DFT results

Calculations on Ta2NbWO6 (R3, rhombohedral) with PET-OMAD-S (machine-learned potential) (remark: without LO-TO splitting) yield a highest zone-center phonon frequency of 639 cm⁻¹.
Calculations on Na3VS2Se2 (Fmm2, orthorhombic) with PBEsol (remark: without LO-TO splitting) yield a highest zone-center phonon frequency of 474 cm⁻¹.
Calculations on ScCuS2 (R-3m) with HISS (remark: without LO-TO splitting) yield a highest zone-center phonon frequency of 440 cm⁻¹.
Calculations on Rb2SrMgBi2 (P-4m2, tetragonal) (on the lattice of Cs2SrMgBi2) with r2SCAN (remark: without LO-TO splitting) yield a highest zone-center phonon frequency of 170 cm⁻¹.
With r2SCAN, we obtain for Na2SiSeO6 (R3, rhombohedral) (+0.75% biaxial strain in the (11-20) plane) (remark: without LO-TO splitting) a highest zone-center phonon frequency of 774 cm⁻¹.
With HSE12, we obtain for Mg3Cu2In (P4/mmm, tetragonal) (+1.5% biaxial strain in the (001) plane) (remark: doubtful: this method may have relaxed the cell to another structure than the given one; without LO-TO splitting) a highest zone-center phonon frequency of 263 cm⁻¹.
Calculations on LiTlS (P3m1, trigonal) (+2.25% shear strain between [0001] and [1-100]) with r2SCAN (remark: without LO-TO splitting) yield a highest zone-center phonon frequency of 374 cm⁻¹.
Calculations on Sn7S2Se2Te3 (R-3m, rhombohedral) with r2SCAN (remark: without LO-TO splitting) yield a highest zone-center phonon frequency of 210 cm⁻¹.
With PBEsol, we obtain for Mg2Zr2Li (I4/mmm, tetragonal) (remark: without LO-TO splitting) a highest zone-center phonon frequency of 394 cm⁻¹.
Calculations on Ta2Hf5 (I4/mmm, tetragonal) with PET-OMAD-S (machine-learned potential) (remark: without LO-TO splitting) yield a highest zone-center phonon frequency of 152 cm⁻¹.
With r2SCAN, we obtain for antiperovskite La3AlC (remark: without LO-TO splitting) a highest zone-center phonon frequency of 137 cm⁻¹.
With HSE06, we obtain for Ca2Nb2O7 (Cmc21, orthorhombic) (on the lattice of Sr2Nb2O7) (remark: without LO-TO splitting) a highest zone-center phonon frequency of 894 cm⁻¹.
With rVV10, we obtain for HgAt2 (P42/nmc, tetragonal) (remark: without LO-TO splitting) a highest zone-center phonon frequency of 110 cm⁻¹.
Calculations on AgCu2Zn4 (I4/mmm, tetragonal) with PBEsol (remark: without LO-TO splitting) yield a highest zone-center phonon frequency of 273 cm⁻¹.
With r2SCAN, we obtain for IrRh (R-3m, rhombohedral) (remark: without LO-TO splitting) a highest zone-center phonon frequency of 221 cm⁻¹.
With SevenNet-0 (machine-learned potential), we obtain for BaRh2Cu3 (P6/mmm, hexagonal) (remark: without LO-TO splitting) a highest zone-center phonon frequency of 250 cm⁻¹.
With PET-OMat-S (machine-learned potential), we obtain for Na2ThAs2 (P-3m1) (remark: without LO-TO splitting) a highest zone-center phonon frequency of 193 cm⁻¹.
With Stillinger-Weber (force field), we obtain for Hg4CdSeTe4 (R3m, rhombohedral) (+1.2% shear strain between [11-20] and [0001]) (remark: without LO-TO splitting) a highest zone-center phonon frequency of 201 cm⁻¹.
With PBEsol, we obtain for Cd2Mn2SeTe3 (P3m1, trigonal) (on the lattice of Cd2Zn2SeTe3) (remark: without LO-TO splitting) a highest zone-center phonon frequency of 210 cm⁻¹.
Calculations on AuSeO3 (P21/m, monoclinic) with MACE-MPA-0 (machine-learned potential) (remark: doubtful: it relaxed to a cell whose proportions differ from the given one's by over 8%; without LO-TO splitting) yield a highest zone-center phonon frequency of 706 cm⁻¹.
With r2SCAN, we obtain for Fr2NbSeCl5 (I4mm) (-3% uniaxial strain along [001]) (remark: without LO-TO splitting) a highest zone-center phonon frequency of 342 cm⁻¹.
With HSE06, we obtain for LaAgNiZn (R3m, rhombohedral) (remark: without LO-TO splitting) a highest zone-center phonon frequency of 179 cm⁻¹.
Calculations on CaAl2Si2O8 (P-3, trigonal) with PBEsol (remark: without LO-TO splitting) yield a highest zone-center phonon frequency of 1161 cm⁻¹.
With HSE06, we obtain for Na2InGaSe4 (I-4, tetragonal) (remark: without LO-TO splitting) a highest zone-center phonon frequency of 248 cm⁻¹.
Calculations on Rh3Ru (Pm-3m, cubic) (on the lattice of Rh3Co) with optB86b-vdW (remark: without LO-TO splitting) yield a highest zone-center phonon frequency of 244 cm⁻¹.
With PBEsol, we obtain for LiBeP (P4/nmm, tetragonal) (remark: without LO-TO splitting) a highest zone-center phonon frequency of 628 cm⁻¹.
With optB88-vdW, we obtain for AuFe2Zn (P4/mmm) (remark: without LO-TO splitting) a highest zone-center phonon frequency of 255 cm⁻¹.
Calculations on Sr2STe (P4/mmm, tetragonal) with r2SCAN (remark: without LO-TO splitting) yield a highest zone-center phonon frequency of 170 cm⁻¹.
Calculations on Mg4ZnS2Se3 (Imm2, orthorhombic) (+0.75% biaxial strain in the (001) plane) with PBEsol (remark: without LO-TO splitting) yield a highest zone-center phonon frequency of 361 cm⁻¹.
Calculations on TaAlN (P4/nmm, tetragonal) with PBEsol (remark: without LO-TO splitting) yield a highest zone-center phonon frequency of 635 cm⁻¹.
With PBEsol, we obtain for VNi6In (P4/mmm, tetragonal) (remark: without LO-TO splitting) a highest zone-center phonon frequency of 299 cm⁻¹.
Calculations on TaMoZn4 (F-43m, cubic) with PBEsol (remark: without LO-TO splitting) yield a highest zone-center phonon frequency of 360 cm⁻¹.